Simulation summary

As<sub>3</sub>CuSn<sub>2</sub> in Cc was studied in DFT (r2SCAN), where its D<sub>calc</sub> equals 5.69 g/cm3, its ΔE vs. competing phases equals -48 meV per atom, its atomisation energy per atom equals 3.27 eV/atom and its density of states at the Fermi energy equals 0.01 per eV per atom.
CrMg<sub>24</sub>Te<sub>32</sub>Zn<sub>7</sub> in P-42m was studied in r2SCAN+rVV10, where its D<sub>calc</sub> equals 4.18 g/cm3, its ΔE vs. competing phases equals 29 meV per atom and its atomisation energy per atom equals 3.05 eV/atom.
Within DFT (r2SCAN), BaNiZn2 in Cmcm is found to have a D<sub>calc</sub> of 6.30 g/cm3, a ΔE vs. competing phases of 9 meV per atom, an atomisation energy per atom of 2.62 eV/atom and a density of states at the Fermi energy of 0.53 per eV per atom.
Within DFT (r2SCAN), Ca<sub>2</sub>CuPt in P2<sub>1</sub>/m is found to have a D<sub>calc</sub> of 6.09 g/cm3, a ΔE vs. competing phases of 9 meV per atom, an atomisation energy per atom of 4.06 eV/atom and a density of states at the Fermi energy of 0.33 per eV per atom.
Within DFT (r2SCAN), Ag<sub>24</sub>CuSn<sub>7</sub> in Imm2 is found to have a D<sub>calc</sub> of 9.79 g/cm3, a ΔE vs. competing phases of 33 meV per atom, an atomisation energy per atom of 2.95 eV/atom and a density of states at the Fermi energy of 0.27 per eV per atom.
Within r2SCAN+rVV10, Bi<sub>8</sub>Br<sub>4</sub>OsS<sub>16</sub>Sb<sub>3</sub> in C2/m is found to have a D<sub>calc</sub> of 6.63 g/cm3, a ΔE vs. competing phases of 63 meV per atom and an atomisation energy per atom of 3.33 eV/atom.
Mg<sub>3</sub>Sc<sub>4</sub> in I4/mmm was studied in DFT (PBEsol), where its D<sub>calc</sub> equals 2.59 g/cm3, its ΔE vs. competing phases equals 1 meV per atom and its density of states at the Fermi energy equals 1.22 per eV per atom.
La3Ni in Pnma was studied in DFT (r2SCAN), where its D<sub>calc</sub> equals 6.47 g/cm3, its ΔE vs. competing phases equals 0 meV per atom, its atomisation energy per atom equals 4.28 eV/atom and its density of states at the Fermi energy equals 1.08 per eV per atom.
Co<sub>16</sub>PtSi<sub>15</sub> in Fm-3m was studied in DFT (r2SCAN), where its D<sub>calc</sub> equals 7.59 g/cm3, its ΔE vs. competing phases equals 147 meV per atom, its atomisation energy per atom equals 5.05 eV/atom and its density of states at the Fermi energy equals 0.19 per eV per atom.
Within DFT (r2SCAN), Ag<sub>8</sub>CaZn<sub>4</sub> in I4/mmm is found to have a D<sub>calc</sub> of 8.54 g/cm3, a ΔE vs. competing phases of -9 meV per atom, an atomisation energy per atom of 2.52 eV/atom and a density of states at the Fermi energy of 0.33 per eV per atom.
Within r2SCAN+rVV10, Ag<sub>2</sub>GeHgSSe<sub>3</sub> in Pmn2<sub>1</sub> is found to have a D<sub>calc</sub> of 6.24 g/cm3, a ΔE vs. competing phases of 14 meV per atom and an atomisation energy per atom of 3.03 eV/atom.
Within DFT (r2SCAN), FeSi-type AuBe is found to have a D<sub>calc</sub> of 13.29 g/cm3, a ΔE vs. competing phases of -10 meV per atom, an atomisation energy per atom of 3.74 eV/atom and a density of states at the Fermi energy of 0.27 per eV per atom.
Within DFT (r2SCAN), InMg<sub>2</sub>N<sub>4</sub>Sb in Pc is found to have a D<sub>calc</sub> of 5.07 g/cm3, a ΔE vs. competing phases of 8 meV per atom and an atomisation energy per atom of 3.88 eV/atom.
In<sub>12</sub>O<sub>28</sub>V<sub>3</sub>W in Imm2 was studied in DFT (r2SCAN), where its D<sub>calc</sub> equals 6.73 g/cm3, its ΔE vs. competing phases equals 57 meV per atom and its atomisation energy per atom equals 4.97 eV/atom.
Within vdW-DF3-opt2, LaTe2 in P-3m1 is found to have a D<sub>calc</sub> of 5.61 g/cm3, a ΔE vs. competing phases of 452 meV per atom and a density of states at the Fermi energy of 1.06 per eV per atom. Experiment gives LaTe2 (Fe2As structure, P4/nmm) a density of 6.82 g/cm³.
Within DFT (PBEsol), AgHf<sub>4</sub>Pd in P4/mmm is found to have a D<sub>calc</sub> of 13.26 g/cm3, a ΔE vs. competing phases of 1 meV per atom and a density of states at the Fermi energy of 0.55 per eV per atom.
Within DFT (PBEsol), AlTi<sub>2</sub>Zn in P4/mmm is found to have a D<sub>calc</sub> of 5.11 g/cm3, a ΔE vs. competing phases of -2 meV per atom and a density of states at the Fermi energy of 0.92 per eV per atom.
Within DFT (r2SCAN), CeIrNSi in P4/nmm is found to have a D<sub>calc</sub> of 9.66 g/cm3, a ΔE vs. competing phases of -71 meV per atom, an atomisation energy per atom of 6.53 eV/atom and a density of states at the Fermi energy of 0.36 per eV per atom.
Within DFT (r2SCAN), N<sub>2</sub>NaTa in P2/c (no spin) is found to have a D<sub>calc</sub> of 8.06 g/cm3 and an atomisation energy per atom of 5.77 eV/atom.
Within DFT (r2SCAN), Ga<sub>3</sub>IrSr in Cmcm is found to have a D<sub>calc</sub> of 8.11 g/cm3, a ΔE vs. competing phases of 21 meV per atom, an atomisation energy per atom of 4.07 eV/atom and a density of states at the Fermi energy of 0.44 per eV per atom.
Within r2SCAN+rVV10, Ge<sub>2</sub>HfO<sub>6</sub> in C2/c is found to have a D<sub>calc</sub> of 5.60 g/cm3, a ΔE vs. competing phases of 106 meV per atom and an atomisation energy per atom of 6.01 eV/atom.
Within r2SCAN+rVV10, F<sub>4</sub>MgSr in Cmc2<sub>1</sub> is found to have a D<sub>calc</sub> of 3.98 g/cm3, a ΔE vs. competing phases of 16 meV per atom and an atomisation energy per atom of 5.28 eV/atom. Measurements on F4MgSr (Cmcm) find a density of 3.9 g/cm³ (X-ray density, X-ray powder diffraction).
NbTe<sub>4</sub>Tl<sub>3</sub> in I-43m was studied in r2SCAN+rVV10, where its D<sub>calc</sub> equals 7.13 g/cm3, its ΔE vs. competing phases equals 36 meV per atom and its atomisation energy per atom equals 3.36 eV/atom.
CaH<sub>6</sub>IrNa in F-43m was studied in DFT (r2SCAN), where its D<sub>calc</sub> equals 4.70 g/cm3, its ΔE vs. competing phases equals -59 meV per atom and its atomisation energy per atom equals 3.35 eV/atom.
Ca<sub>2</sub>N<sub>2</sub>Si in P4<sub>2</sub>/mbc (no spin) was studied in DFT (r2SCAN), where its D<sub>calc</sub> equals 3.01 g/cm3, its atomisation energy per atom equals 4.87 eV/atom and its density of states at the Fermi energy equals 0.074 per eV per atom.
Within r2SCAN+rVV10, BiLa<sub>3</sub>Ni<sub>3</sub> in Cmcm is found to have a D<sub>calc</sub> of 8.36 g/cm3, a ΔE vs. competing phases of 115 meV per atom, an atomisation energy per atom of 4.73 eV/atom and a density of states at the Fermi energy of 0.48 per eV per atom.
Within DFT (r2SCAN), O<sub>7</sub>SiV<sub>2</sub> in Pa-3 is found to have a D<sub>calc</sub> of 2.97 g/cm3, a ΔE vs. competing phases of 59 meV per atom and an atomisation energy per atom of 5.97 eV/atom.
Hf<sub>7</sub>IrO<sub>48</sub>Ti<sub>16</sub> in P1 was studied in DFT (r2SCAN), where its D<sub>calc</sub> equals 6.01 g/cm3, its ΔE vs. competing phases equals 50 meV per atom and its atomisation energy per atom equals 6.97 eV/atom.
Within DFT (r2SCAN), Ti5ON4 in Immm is found to have a D<sub>calc</sub> of 5.42 g/cm3, a ΔE vs. competing phases of 35 meV per atom, an atomisation energy per atom of 6.62 eV/atom and a density of states at the Fermi energy of 0.50 per eV per atom.
ordered IrSn<sub>0.0625</sub>Si<sub>0.9375</sub> in Cm was studied in DFT (r2SCAN), where its D<sub>calc</sub> equals 13.00 g/cm3, its ΔE vs. competing phases equals 19 meV per atom, its atomisation energy per atom equals 6.54 eV/atom and its density of states at the Fermi energy equals 0.37 per eV per atom.
BaCu<sub>2</sub>O<sub>10</sub>PtSr<sub>2</sub>Y<sub>2</sub> in Cm was studied in r2SCAN+rVV10, where its D<sub>calc</sub> equals 6.60 g/cm3, its ΔE vs. competing phases equals 13 meV per atom and its atomisation energy per atom equals 5.66 eV/atom.
Within DFT (r2SCAN), CaHf<sub>3</sub>N<sub>4</sub> in R-3m is found to have a D<sub>calc</sub> of 10.72 g/cm3, a ΔE vs. competing phases of 12 meV per atom, an atomisation energy per atom of 6.90 eV/atom and a density of states at the Fermi energy of 0.19 per eV per atom.